Relaxed structures from a DFT study of these cases:
- interstitial Ar in Ti2AlC (P63/mmc)
- a neutral Al vacancy in Ti2AlC (P63/mmc)
- Ar trapped at a vacancy of Al in Ti2AlC (P63/mmc)
- a neutral C vacancy in Ti2AlC (P63/mmc)
- Ar trapped at a vacancy of C in Ti2AlC (P63/mmc)
- a neutral Ti vacancy in Ti2AlC (P63/mmc); reconstructed, with one Al atom moved from its own site to a site of Ti
- Ar trapped at a vacancy of Ti in Ti2AlC (P63/mmc)
- Ar migration by the interstitial mechanism in Ti2AlC (P63/mmc); on the way Ar takes a site of Al and pushes that atom out

They can include metastable forms, forms that only their symmetry keeps from distorting, and reference structures, such as a clean host or a free molecule. Many lattices were held, and may come from another functional. Learned potentials proposed many of the starting structures, and made any amorphous part.

A supercell (32 Al, 1 Ar, 32 C and 64 Ti atoms), relaxed in r2SCAN:
129
Lattice="6.1131 -10.5883 0 -6.1131 -10.5883 0 0 0 -13.7095" pbc="T T T"
C -1.526 -13.232 -13.695
C 1.525 -13.232 -13.696
C -0.001 -10.59 -13.694
Ti 0 -19.412 -12.636
Ti -1.544 -16.744 -12.585
Ti 1.543 -16.744 -12.585
Ti -3.077 -14.127 -12.597
Ti 3.076 -14.127 -12.597
Ti -4.578 -11.491 -12.585
Ti 4.577 -11.491 -12.585
Ti -3.035 -8.817 -12.585
Ti -0.001 -8.799 -12.597
Ti 3.034 -8.817 -12.585
Ti -1.53 -6.174 -12.574
Ti 1.529 -6.174 -12.574
Ti -0.001 -3.525 -12.571
Ti 0 -14.136 -12.526
Ti -1.546 -11.46 -12.528
Ti 1.545 -11.46 -12.528
Ar -0.004 -19.399 -10.282
Al 0 -16.8 -10.282
Al -1.722 -14.881 -10.282
Al 1.721 -14.882 -10.282
Al -3.057 -12.568 -10.282
Al 3.056 -12.57 -10.282
Al -0.001 -12.352 -10.282
Al -3.876 -10.117 -10.282
Al 3.872 -10.119 -10.282
Al -1.34 -9.598 -10.282
Al 1.338 -9.598 -10.282
Al -3.063 -7.052 -10.282
Al 3.061 -7.051 -10.282
Al -0.001 -7.011 -10.282
Al -1.493 -4.423 -10.282
Al 1.492 -4.422 -10.282
Al -0.001 -1.745 -10.282
Ti -1.544 -16.744 -7.979
Ti 1.543 -16.744 -7.979
Ti -3.077 -14.127 -7.968
Ti 0 -14.136 -8.038
Ti 3.076 -14.127 -7.967
Ti -4.578 -11.491 -7.979
Ti -1.546 -11.46 -8.036
Ti 1.545 -11.46 -8.036
Ti 4.577 -11.491 -7.979
Ti -3.035 -8.817 -7.979
Ti -0.001 -8.799 -7.967
Ti 3.034 -8.817 -7.979
Ti -1.53 -6.174 -7.99
Ti 1.529 -6.174 -7.99
Ti 0 -3.525 -7.994
Ti 0 -19.412 -7.928
C -1.526 -13.232 -6.869
C 1.525 -13.232 -6.869
C 0 -10.59 -6.87
C -0.001 -15.875 -6.836
C -3.053 -10.588 -6.837
C 3.052 -10.588 -6.837
C -4.583 -7.937 -6.841
C -1.527 -7.933 -6.824
C 1.526 -7.933 -6.824
C 4.582 -7.937 -6.841
C -3.051 -5.293 -6.822
C -0.001 -5.291 -6.841
C 3.05 -5.293 -6.822
C -1.525 -2.649 -6.823
C 1.524 -2.649 -6.823
C -0.001 -0.001 -6.84
Ti -0.001 -17.636 -5.687
Ti -1.524 -14.986 -5.695
Ti 1.523 -14.986 -5.695
Ti -3.046 -12.351 -5.695
Ti 0 -12.35 -5.732
Ti 3.045 -12.351 -5.695
Ti -4.577 -9.708 -5.686
Ti -1.522 -9.713 -5.696
Ti 1.521 -9.713 -5.696
Ti 4.576 -9.708 -5.686
Ti -3.059 -7.058 -5.68
Ti 3.058 -7.058 -5.68
Ti -0.001 -7.048 -5.682
Ti -1.521 -4.412 -5.681
Ti 1.52 -4.412 -5.681
Ti -0.001 -1.76 -5.68
Al -0.001 -19.41 -3.427
Al -1.525 -16.755 -3.427
Al 1.524 -16.755 -3.427
Al -3.053 -14.115 -3.427
Al -0.001 -14.092 -3.427
Al 3.052 -14.115 -3.427
Al -4.576 -11.472 -3.427
Al -1.507 -11.482 -3.427
Al 1.506 -11.482 -3.427
Al 4.575 -11.472 -3.427
Al -3.051 -8.833 -3.427
Al -0.001 -8.826 -3.427
Al 3.05 -8.833 -3.427
Al -1.525 -6.174 -3.427
Al 1.524 -6.174 -3.427
Al -0.001 -3.53 -3.427
Ti -0.001 -17.636 -1.168
Ti -1.524 -14.986 -1.159
Ti 1.523 -14.986 -1.159
Ti -3.046 -12.351 -1.16
Ti 3.044 -12.351 -1.16
Ti -4.577 -9.708 -1.169
Ti -1.522 -9.713 -1.159
Ti 1.521 -9.713 -1.159
Ti 4.576 -9.708 -1.169
Ti -3.059 -7.058 -1.175
Ti 3.058 -7.058 -1.174
Ti -0.001 -7.048 -1.173
Ti -1.522 -4.413 -1.173
Ti 1.52 -4.413 -1.173
Ti -0.001 -1.76 -1.174
Ti -0.001 -12.35 -1.123
C -0.001 -15.875 -0.019
C -3.053 -10.588 -0.018
C 3.052 -10.588 -0.018
C -4.583 -7.937 -0.013
C -1.527 -7.933 -0.031
C 1.526 -7.933 -0.031
C 4.582 -7.937 -0.013
C -3.051 -5.293 -0.032
C -0.001 -5.291 -0.013
C 3.05 -5.293 -0.032
C -1.525 -2.65 -0.032
C 1.524 -2.65 -0.032
C -0.001 -0.001 -0.015

A supercell (32 Al, 1 Ar, 32 C and 64 Ti atoms), relaxed in r2SCAN:
129
Lattice="6.1131 -10.5883 0 -6.1131 -10.5883 0 0 0 -13.7095" pbc="T T T"
C -0.003 -15.873 -13.693
C 1.52 -13.232 -13.694
C 4.58 -13.235 -13.707
C -3.052 -10.593 -13.692
C -0.003 -10.594 -13.696
C -0.006 -5.295 -13.708
C -3.061 -15.87 -13.647
C -4.578 -13.242 -13.647
C -1.542 -13.242 -13.645
Ti -0.003 -19.413 -12.603
Ti 1.535 -16.774 -12.57
Ti 3.056 -14.117 -12.567
Ti 1.528 -11.469 -12.56
Ti 4.582 -11.472 -12.574
Ti -3.062 -8.81 -12.57
Ti 0 -8.822 -12.567
Ti 3.051 -8.823 -12.573
Ti -1.533 -6.177 -12.575
Ti -1.523 -16.779 -12.537
Ti -3.061 -14.119 -12.501
Ti 0.005 -14.127 -12.527
Ti -4.596 -11.457 -12.538
Ti -1.533 -11.46 -12.528
Ti 1.51 -6.184 -12.539
Ti -0.017 -3.54 -12.538
Al 0.019 -17.66 -10.287
Al -1.511 -15.022 -10.285
Al 1.547 -15.018 -10.285
Al 3.064 -12.351 -10.284
Al -3.068 -12.322 -10.285
Al 0.014 -12.341 -10.284
Al -4.596 -9.673 -10.287
Al -1.535 -9.674 -10.285
Al 1.529 -9.692 -10.284
Al 4.598 -9.692 -10.285
Al -0.024 -7.059 -10.283
Al 3.048 -7.071 -10.284
Al -3.052 -7.049 -10.286
Al -1.547 -4.427 -10.283
Al 1.498 -4.427 -10.283
Al -0.02 -1.757 -10.284
Ti -3.061 -14.118 -8.067
Ti -0.001 -19.41 -7.972
Ti -1.523 -16.776 -8.033
Ti 1.54 -16.77 -8.003
Ti 0.008 -14.126 -8.043
Ti 3.06 -14.114 -8.001
Ti -4.594 -11.458 -8.031
Ti -1.532 -11.458 -8.042
Ti 1.536 -11.464 -8.006
Ti 4.585 -11.471 -7.993
Ti -3.058 -8.807 -8.002
Ti 0.004 -8.82 -8
Ti 3.054 -8.819 -7.994
Ti -1.532 -6.176 -7.987
Ti 1.513 -6.184 -8.023
Ti -0.015 -3.536 -8.023
C -3.058 -15.87 -6.917
C 0 -15.875 -6.88
C -4.577 -13.239 -6.917
C -1.539 -13.239 -6.926
C 1.522 -13.229 -6.875
C 4.583 -13.23 -6.857
C -3.054 -10.589 -6.88
C 0 -10.593 -6.873
C 1.529 -7.942 -6.854
C -0.004 -5.293 -6.855
C -0.001 -21.17 -6.825
C -1.526 -18.529 -6.828
C 1.522 -18.53 -6.817
C 3.059 -15.875 -6.843
C 3.052 -10.589 -6.849
C -1.524 -7.938 -6.843
Ti -1.547 -14.982 -5.752
Ti -3.052 -12.374 -5.75
Ti -0.051 -12.38 -5.766
Ti 1.546 -4.398 -5.751
Ti -0.008 -17.571 -5.72
Ti 1.52 -14.977 -5.717
Ti 3.039 -12.36 -5.665
Ti -4.527 -9.746 -5.72
Ti -1.517 -9.72 -5.722
Ti 1.513 -9.717 -5.668
Ti 4.536 -9.731 -5.707
Ti -3.061 -7.056 -5.682
Ti 0.018 -7.056 -5.685
Ti 3.059 -6.998 -5.745
Ti -1.52 -4.39 -5.683
Ti 0.05 -1.789 -5.743
Al -1.635 -16.605 -3.438
Al 1.571 -16.642 -3.438
Al -0.082 -14.217 -3.432
Al 2.984 -14.227 -3.429
Al -3.028 -14.104 -3.429
Al 4.876 -12.162 -3.43
Al 1.07 -11.803 -3.429
Al -4.499 -11.659 -3.438
Al -1.624 -11.499 -3.431
Al 3.109 -10.56 -3.435
Al -2.925 -8.845 -3.437
Al -0.121 -8.848 -3.429
Al 2.625 -8.227 -3.429
Al -1.518 -6.163 -3.429
Al 1.476 -5.965 -3.427
Al 0.15 -3.69 -3.427
Ar -0.079 -19.471 -3.038
Ti 3.038 -12.362 -1.192
Ti 1.511 -9.717 -1.189
Ti -3.05 -7.05 -1.174
Ti 0.016 -7.056 -1.171
Ti -1.52 -4.394 -1.172
Ti -0.013 -17.569 -1.145
Ti -1.551 -14.988 -1.11
Ti 1.519 -14.982 -1.146
Ti -3.057 -12.375 -1.111
Ti -0.054 -12.383 -1.093
Ti -4.526 -9.753 -1.142
Ti -1.52 -9.719 -1.14
Ti 4.52 -9.741 -1.141
Ti 3.04 -6.992 -1.108
Ti 1.543 -4.4 -1.104
Ti 0.047 -1.81 -1.109
C 1.522 -18.531 -0.052
C 3.058 -15.877 -0.014
C 3.039 -10.597 -0.003
C 6.109 -10.59 -0.038
C -1.525 -7.939 -0.014
C 1.524 -7.944 0
C 4.58 -7.941 -0.036

A supercell (32 Al, 1 Ar, 32 C and 64 Ti atoms), relaxed in r2SCAN:
129
Lattice="6.1131 -10.5883 0 -6.1131 -10.5883 0 0 0 -13.7095" pbc="T T T"
C -1.518 -18.528 -13.7
C -3.042 -15.885 -13.686
C 0.007 -15.882 -13.687
C -4.566 -13.242 -13.689
C -1.515 -13.244 -13.707
C 1.531 -13.242 -13.686
C -3.042 -10.601 -13.692
C 0.009 -10.599 -13.689
C -4.569 -7.944 -13.704
C 1.536 -7.946 -13.692
C -1.518 -2.66 -13.703
Ti 0.021 -19.41 -12.566
Ti 1.551 -16.768 -12.558
Ti 3.071 -14.137 -12.557
Ti -4.572 -11.477 -12.562
Ti 4.593 -11.488 -12.571
Ti -3.047 -8.825 -12.555
Ti 0.004 -8.822 -12.555
Ti -1.518 -6.182 -12.59
Ti 1.529 -6.182 -12.552
Ti 0.006 -3.538 -12.553
Ti -1.516 -16.77 -12.542
Ti -3.035 -14.122 -12.545
Ti 0.003 -14.121 -12.542
Ti -1.515 -11.487 -12.547
Ti 1.539 -11.477 -12.545
Ti 3.065 -8.829 -12.542
Al 0.026 -17.593 -10.294
Al -1.522 -15.009 -10.289
Al 1.553 -15.01 -10.288
Al -2.989 -12.389 -10.297
Al 0.013 -12.351 -10.289
Al 3.035 -12.392 -10.293
Al -4.551 -9.692 -10.305
Al -1.498 -9.707 -10.282
Al 1.513 -9.699 -10.283
Al 4.574 -9.709 -10.305
Al -0.011 -7.051 -10.282
Al -3.013 -7.03 -10.282
Al 3.051 -7.043 -10.281
Al -1.528 -4.461 -10.282
Al 1.548 -4.433 -10.281
Al -0.002 -1.788 -10.302
C -6.096 -10.584 -9.193
Ti 0.015 -19.406 -8.083
Ti -4.555 -11.489 -8.094
Ti 4.596 -11.48 -8.072
Ti -1.521 -16.776 -8.035
Ti 1.557 -16.776 -8.018
Ti -3.041 -14.123 -8.034
Ti 0.007 -14.121 -8.034
Ti 3.083 -14.133 -8.017
Ti -1.515 -11.479 -8.032
Ti 1.547 -11.468 -8.032
Ti -3.029 -8.813 -8.009
Ti 0.004 -8.825 -8.016
Ti 3.048 -8.819 -8.023
Ti -1.521 -6.179 -7.979
Ti 1.533 -6.178 -8.018
Ti 0.006 -3.554 -8.011
C -1.518 -18.537 -6.875
C -3.039 -15.883 -6.889
C 0.009 -15.888 -6.897
C -4.574 -13.235 -6.886
C -1.517 -13.241 -6.88
C 1.54 -13.238 -6.896
C -3.053 -10.597 -6.888
C 0.01 -10.601 -6.888
C 3.075 -10.589 -6.863
C -4.573 -7.96 -6.873
C 1.535 -7.944 -6.877
C -1.503 -2.646 -6.869
C -1.516 -7.943 -6.841
C -3.042 -5.3 -6.841
C 0.01 -5.3 -6.843
Ti 0.017 -17.65 -5.752
Ti 4.561 -9.679 -5.755
Ti -1.513 -15.007 -5.724
Ti 1.518 -14.994 -5.749
Ti -3.056 -12.353 -5.74
Ti 0.013 -12.362 -5.727
Ti 3.069 -12.368 -5.747
Ti -4.515 -9.703 -5.704
Ti -1.522 -9.737 -5.742
Ti 1.524 -9.717 -5.731
Ti -3.069 -7.081 -5.673
Ti 0.03 -7.075 -5.68
Ti 3.065 -7.05 -5.734
Ti -1.512 -4.387 -5.67
Ti 1.562 -4.402 -5.744
Ti 0.036 -1.831 -5.696
Al 0.699 -19.007 -3.439
Al -1.515 -16.804 -3.438
Al 1.532 -16.557 -3.436
Al 2.867 -14.252 -3.434
Al -3.009 -14.109 -3.438
Al -0.026 -14.11 -3.436
Al 4.59 -12.354 -3.437
Al -4.579 -11.477 -3.436
Al -1.518 -11.518 -3.439
Al 1.541 -11.488 -3.438
Ar 4.595 -9.771 -3.419
Al -2.868 -8.935 -3.432
Al -0.173 -8.922 -3.433
Al 2.381 -8.423 -3.434
Al -1.514 -6.185 -3.433
Al 1.54 -5.974 -3.432
Al 0.221 -3.649 -3.429
Ti -3.062 -7.073 -1.186
Ti 0.03 -7.073 -1.184
Ti -1.515 -4.397 -1.19
Ti 0.018 -17.629 -1.135
Ti -1.516 -15.008 -1.15
Ti 1.518 -14.995 -1.121
Ti -3.043 -12.361 -1.147
Ti 0.011 -12.361 -1.145
Ti 3.048 -12.381 -1.135
Ti -4.55 -9.715 -1.144
Ti -1.517 -9.731 -1.122
Ti 1.518 -9.714 -1.132
Ti 4.592 -9.7 -1.083
Ti 3.06 -7.045 -1.13
Ti 1.559 -4.408 -1.119
Ti 0.028 -1.794 -1.143
C -6.099 -10.597 -0.011
C 3.062 -10.596 0.001
C -1.518 -7.944 -0.017
C -3.042 -5.302 -0.022
C 0.009 -5.3 -0.015

A supercell (32 Al, 1 Ar, 32 C and 64 Ti atoms), relaxed in r2SCAN:
129
Lattice="6.1131 -10.5883 0 -6.1131 -10.5883 0 0 0 -13.7095" pbc="T T T"
C 0.001 -15.88 -13.703
C -3.055 -10.589 -13.703
C -4.584 -7.941 -13.678
C -1.526 -7.941 -13.703
C 4.585 -7.941 -13.702
C -3.055 -5.292 -13.703
C 0.005 -5.292 -13.705
C 3.054 -5.292 -13.705
C 1.529 -2.651 -13.705
C 0 -0.001 -13.703
Ti -1.532 -16.762 -12.558
Ti -3.054 -14.117 -12.556
Ti -0.001 -14.111 -12.572
Ti 3.06 -14.111 -12.572
Ti -4.584 -11.477 -12.557
Ti -1.523 -11.476 -12.572
Ti 1.529 -11.471 -12.568
Ti 4.581 -11.476 -12.572
Ti 0.007 -8.826 -12.572
Ti 3.051 -8.826 -12.572
Ti -1.522 -6.174 -12.558
Ti 1.529 -6.178 -12.556
Ti 0 -3.529 -12.556
Ti -0.006 -19.416 -12.535
Ti 1.529 -16.756 -12.536
Ti -3.049 -8.828 -12.535
Al -0.027 -17.628 -10.309
Al -1.522 -15.001 -10.279
Al 1.529 -14.868 -10.343
Al -0.002 -12.35 -10.293
Al 3.061 -12.351 -10.293
Al -3.057 -12.342 -10.28
Al -1.418 -9.767 -10.341
Al 4.476 -9.767 -10.341
Al -4.584 -9.739 -10.308
Al 1.529 -9.699 -10.292
Al -0.005 -7.059 -10.279
Al 3.063 -7.059 -10.279
Al -3.028 -7.04 -10.309
Al -1.533 -4.413 -10.279
Al 1.529 -4.411 -10.283
Al 0.002 -1.754 -10.28
Ti -0.242 -19.553 -8.191
Ti 1.529 -16.481 -8.195
Ti -2.813 -8.965 -8.191
Ti -1.531 -16.762 -7.998
Ti -3.059 -14.12 -8.005
Ti -0.002 -14.105 -8.007
Ti 3.06 -14.105 -8.007
Ti -4.584 -11.475 -7.996
Ti -1.518 -11.479 -8.008
Ti 1.529 -11.47 -8.006
Ti 4.577 -11.479 -8.008
Ti 0.013 -8.825 -8.008
Ti 3.045 -8.825 -8.008
Ti -1.524 -6.174 -7.997
Ti 1.529 -6.173 -8.006
Ti 0.004 -3.532 -8.005
Ar 1.528 -18.524 -7.175
C 0.003 -21.168 -6.858
C -1.517 -18.532 -6.859
C 0.007 -15.887 -6.858
C 3.051 -15.887 -6.858
C -1.532 -13.238 -6.852
C -3.057 -10.58 -6.857
C -1.538 -7.944 -6.858
C -1.522 -2.65 -6.852
C -3.055 -15.882 -6.85
C 1.529 -13.226 -6.846
C 0.01 -10.593 -6.848
C 3.049 -10.593 -6.848
C 1.529 -7.935 -6.85
C 0 -5.294 -6.85
C 1.529 -2.647 -6.85
Ti -1.526 -14.995 -5.7
Ti 1.529 -14.984 -5.702
Ti -3.05 -12.354 -5.701
Ti -0.005 -12.356 -5.699
Ti 3.064 -12.356 -5.699
Ti -1.511 -9.716 -5.705
Ti 1.529 -9.7 -5.699
Ti 4.57 -9.716 -5.705
Ti 0.003 -7.062 -5.702
Ti 3.055 -7.062 -5.703
Ti -1.529 -4.406 -5.7
Ti 1.529 -4.412 -5.7
Ti -0.005 -1.766 -5.701
Ti -0.089 -17.591 -5.554
Ti -2.966 -7.003 -5.553
Ti -4.584 -9.815 -5.549
C -4.584 -7.963 -4.493
Al -0.026 -19.422 -3.385
Al 1.529 -16.75 -3.391
Al -1.6 -16.722 -3.395
Al -3.049 -14.117 -3.424
Al -0.003 -14.109 -3.432
Al 3.062 -14.109 -3.432
Al -4.584 -11.568 -3.396
Al -1.522 -11.483 -3.432
Al 1.529 -11.474 -3.431
Al 4.581 -11.483 -3.432
Al -3.029 -8.834 -3.385
Al 0.01 -8.827 -3.432
Al 3.049 -8.827 -3.432
Al 1.529 -6.184 -3.424
Al -1.455 -6.133 -3.395
Al -0.006 -3.528 -3.424
Ti 1.529 -15.008 -1.155
Ti 0 -12.353 -1.161
Ti 3.059 -12.353 -1.161
Ti -1.535 -9.701 -1.153
Ti 1.529 -9.704 -1.161
Ti 4.593 -9.701 -1.153
Ti 0.001 -17.646 -1.125
Ti -1.531 -14.999 -1.149
Ti -3.058 -12.355 -1.148
Ti -4.584 -9.705 -1.124
Ti -3.056 -7.058 -1.125
Ti 0.002 -7.054 -1.148
Ti 3.056 -7.054 -1.148
Ti -1.524 -4.411 -1.149
Ti 1.529 -4.41 -1.15
Ti 0.003 -1.767 -1.148
C -1.529 -13.235 -0.007
C 1.529 -13.234 -0.014
C 0.002 -10.589 -0.014
C 3.056 -10.589 -0.014
C 1.529 -7.939 -0.006
C -1.526 -2.647 -0.007

A supercell (32 Al, 1 Ar, 32 C and 64 Ti atoms), relaxed in r2SCAN:
129
Lattice="6.1131 -10.5883 0 -6.1131 -10.5883 0 0 0 -13.7095" pbc="T T T"
C -0.019 -15.902 -13.7
C -1.527 -13.236 -13.701
C -0.001 -10.597 -13.706
C 3.059 -5.316 -13.689
Ti 0.044 -19.428 -12.622
Ti 1.554 -16.751 -12.613
Ti -3.075 -14.117 -12.585
Ti 3.077 -14.127 -12.609
Ti -4.585 -11.482 -12.59
Ti 4.577 -11.476 -12.588
Ti 2.971 -8.859 -12.572
Ti -3.054 -8.819 -12.596
Ti -0.002 -8.805 -12.602
Ti -1.534 -6.183 -12.586
Ti 1.509 -6.191 -12.582
Ti -0.003 -3.527 -12.579
Ti 0.008 -14.134 -12.548
Ti -1.544 -11.46 -12.538
Ti 1.555 -11.465 -12.534
Ti -1.559 -16.684 -12.32
Ar -0.196 -19.359 -10.275
Al 0.293 -16.856 -10.265
C -1.636 -16.776 -10.253
Al -1.596 -14.761 -10.266
Al 1.685 -14.766 -10.283
Al 3.149 -12.61 -10.284
Al -3.06 -12.504 -10.284
Al -0.017 -12.345 -10.284
Al 3.762 -10.159 -10.28
Al -3.999 -10.043 -10.288
Al 1.251 -9.669 -10.284
Al -1.419 -9.6 -10.285
Al 2.804 -7.224 -10.281
Al -3.075 -7.071 -10.282
Al -0.041 -7.023 -10.283
Al -1.493 -4.445 -10.281
Al 1.481 -4.389 -10.286
Al 0.01 -1.754 -10.285
Ti -1.549 -16.745 -8.144
Ti -3.078 -14.102 -7.977
Ti 0.014 -14.12 -8.013
Ti 3.084 -14.127 -7.955
Ti -4.578 -11.489 -7.979
Ti -1.542 -11.458 -8.03
Ti 1.549 -11.472 -8.034
Ti 4.579 -11.494 -7.979
Ti -3.042 -8.819 -7.975
Ti -0.013 -8.805 -7.967
Ti 3.006 -8.846 -7.972
Ti -1.533 -6.177 -7.978
Ti 1.496 -6.18 -7.981
Ti -0.006 -3.526 -7.988
Ti 0.034 -19.425 -7.932
Ti 1.576 -16.742 -7.943
C 0.003 -15.876 -6.856
C -1.525 -13.232 -6.862
C 0.001 -10.594 -6.863
C 4.58 -7.944 -6.895
C 3.046 -5.295 -6.875
C 1.532 -13.233 -6.85
C -3.055 -10.591 -6.833
C 3.051 -10.595 -6.827
C -4.582 -7.938 -6.821
C -1.53 -7.937 -6.816
C 1.518 -7.938 -6.818
C -3.041 -5.288 -6.798
C -0.004 -5.291 -6.829
C 1.524 -2.65 -6.821
C -1.523 -2.648 -6.812
C 0.001 -0.004 -6.835
Ti -0.022 -17.632 -5.709
Ti -1.528 -15.009 -5.726
Ti 1.521 -14.989 -5.681
Ti -3.047 -12.354 -5.69
Ti -0.001 -12.351 -5.72
Ti 3.048 -12.352 -5.685
Ti -4.577 -9.712 -5.677
Ti -1.524 -9.717 -5.693
Ti 1.519 -9.716 -5.688
Ti 4.579 -9.702 -5.694
Ti -3.055 -7.063 -5.665
Ti -0.002 -7.053 -5.673
Ti 3.072 -7.051 -5.713
Ti -1.516 -4.411 -5.667
Ti 1.53 -4.416 -5.686
Ti 0.003 -1.761 -5.677
Al -0.014 -19.398 -3.434
Al -1.536 -16.766 -3.43
Al 1.494 -16.774 -3.428
Al -3.039 -14.138 -3.425
Al -0.028 -14.114 -3.424
Al 3.045 -14.119 -3.424
Al -4.577 -11.477 -3.426
Al -1.511 -11.484 -3.426
Al 1.508 -11.487 -3.426
Al 4.577 -11.464 -3.432
Al -3.048 -8.839 -3.426
Al -0.002 -8.832 -3.427
Al 3.062 -8.809 -3.433
Al -1.524 -6.178 -3.426
Al 1.55 -6.186 -3.43
Al 0.023 -3.533 -3.425
Ti 0.012 -17.629 -1.177
Ti 1.51 -15.005 -1.166
Ti -3.05 -12.359 -1.162
Ti 3.05 -12.346 -1.167
Ti 4.581 -9.751 -1.197
Ti -4.589 -9.706 -1.184
Ti -1.524 -9.713 -1.162
Ti 1.528 -9.712 -1.173
Ti -3.065 -7.064 -1.187
Ti 0.003 -7.055 -1.182
Ti 3.034 -7.041 -1.179
Ti -1.519 -4.415 -1.181
Ti 1.537 -4.429 -1.164
Ti -0.001 -1.756 -1.176
Ti -1.53 -15.029 -1.121
Ti 0.001 -12.357 -1.131
C 1.52 -18.529 -0.035
C 1.528 -13.236 -0.004
C -3.055 -10.592 -0.028
C 3.056 -10.586 -0.031
C 6.109 -10.584 -0.024
C -1.531 -7.937 -0.038
C 1.529 -7.94 -0.043
C -3.046 -5.291 -0.049
C -0.005 -5.293 -0.022
C -1.524 -2.651 -0.038
C 1.524 -2.653 -0.033

A supercell (31 Al, 1 Ar, 32 C and 64 Ti atoms), relaxed in r2SCAN:
128
Lattice="6.1131 -10.5883 0 -6.1131 -10.5883 0 0 0 -13.7095" pbc="T T T"
C 0 -21.17 -13.695
C -1.524 -18.528 -13.679
C 1.524 -18.527 -13.679
C -3.052 -15.886 -13.696
C 0 -15.888 -13.679
C 3.052 -15.886 -13.696
C -1.528 -13.236 -13.707
C 1.528 -13.236 -13.707
C -3.056 -10.588 -13.707
C 3.056 -10.588 -13.706
C -1.528 -7.942 -13.705
C 1.528 -7.942 -13.705
Ti -3.061 -14.107 -12.56
Ti 3.061 -14.107 -12.56
Ti -4.578 -11.481 -12.56
Ti -1.53 -11.473 -12.565
Ti 1.53 -11.473 -12.565
Ti 4.578 -11.481 -12.56
Ti 0 -8.823 -12.564
Ti -1.517 -6.179 -12.56
Ti 1.517 -6.179 -12.56
Ti 0 -3.53 -12.598
Ti 0 -19.417 -12.536
Ti -1.532 -16.763 -12.536
Ti 1.532 -16.763 -12.536
Ti 0 -14.111 -12.547
Ti -3.05 -8.828 -12.547
Ti 3.05 -8.828 -12.547
Al 0 -17.646 -10.282
Al -1.542 -14.984 -10.282
Al 1.542 -14.984 -10.282
Al -3.053 -12.349 -10.283
Al 0 -12.343 -10.284
Al 3.052 -12.349 -10.283
Al -4.581 -9.724 -10.282
Al -1.52 -9.711 -10.284
Al 1.52 -9.71 -10.283
Al 4.581 -9.724 -10.282
Al -3.039 -7.053 -10.282
Al 0 -7.062 -10.283
Al 3.039 -7.053 -10.282
Al -1.513 -4.4 -10.281
Al 1.513 -4.4 -10.281
Al 0 -1.78 -10.281
Ti 0 -19.415 -8.027
Ti -1.53 -16.765 -8.027
Ti 1.53 -16.765 -8.027
Ti -3.062 -14.109 -8.005
Ti 0 -14.112 -8.018
Ti 3.062 -14.109 -8.005
Ti -4.58 -11.481 -8.004
Ti -1.528 -11.471 -8.007
Ti 1.527 -11.471 -8.007
Ti 4.58 -11.48 -8.004
Ti -3.052 -8.828 -8.018
Ti 0 -8.826 -8.008
Ti 3.051 -8.828 -8.018
Ti -1.518 -6.177 -8.005
Ti 1.518 -6.177 -8.005
Ti 0 -3.53 -7.964
C 0 -21.164 -6.868
C -1.525 -18.528 -6.883
C 1.525 -18.528 -6.883
C -3.046 -15.89 -6.869
C 0 -15.887 -6.883
C 3.046 -15.889 -6.869
C -1.526 -13.235 -6.861
C 1.526 -13.235 -6.861
C -3.055 -10.587 -6.861
C 0 -10.588 -6.854
C 3.055 -10.587 -6.861
C -1.529 -7.944 -6.863
C 1.529 -7.944 -6.863
C 0 -5.292 -6.813
C -1.526 -2.648 -6.812
C 1.526 -2.648 -6.811
Ti 0 -17.649 -5.725
Ti -1.511 -15.007 -5.723
Ti 1.511 -15.007 -5.723
Ti 0 -12.354 -5.706
Ti -3.042 -12.344 -5.694
Ti 3.042 -12.344 -5.694
Ti -4.581 -9.689 -5.719
Ti -1.53 -9.704 -5.705
Ti 1.53 -9.704 -5.705
Ti 4.581 -9.689 -5.719
Ti -3.069 -7.071 -5.721
Ti 0 -7.077 -5.695
Ti 3.069 -7.071 -5.721
Ti -1.597 -4.453 -5.717
Ti 1.597 -4.453 -5.717
Ti -0.001 -1.684 -5.715
Ar 0.001 -3.536 -3.847
Al 0 -19.395 -3.425
Al -1.511 -16.783 -3.426
Al 1.51 -16.782 -3.426
Al -2.846 -14.114 -3.421
Al 0 -14.146 -3.428
Al 2.846 -14.114 -3.421
Al -1.487 -11.444 -3.43
Al 1.487 -11.444 -3.43
Al -4.472 -11.295 -3.42
Al 4.471 -11.296 -3.42
Al 0 -8.874 -3.429
Al -3.077 -8.816 -3.428
Al 3.076 -8.816 -3.428
Al -1.625 -6.373 -3.42
Al 1.625 -6.372 -3.421
Ti -3.057 -12.353 -1.168
Ti 0 -12.355 -1.153
Ti 3.057 -12.353 -1.168
Ti -1.532 -9.703 -1.154
Ti 1.532 -9.703 -1.154
Ti 0 -7.06 -1.167
Ti 0 -17.648 -1.126
Ti -1.509 -15.009 -1.13
Ti 1.509 -15.009 -1.13
Ti -4.582 -9.685 -1.133
Ti 4.582 -9.686 -1.133
Ti -3.072 -7.072 -1.132
Ti 3.072 -7.072 -1.132
Ti -1.593 -4.45 -1.142
Ti 1.593 -4.449 -1.142
Ti 0 -1.689 -1.142
C 0 -10.588 -0.007
C 0 -5.287 -0.04
C -1.522 -2.651 -0.04
C 1.522 -2.651 -0.04
